Si on the As site (Si(As)) (next to 1 Al and 3 Ga) in GaAl₂As₃ (P3m1, no. 156) (1-in-12 replacement) was studied in HSE06, where its computed widest gap near the Fermi level equals 1.607 eV and its computed gap between filled and empty levels equals 0.000 eV.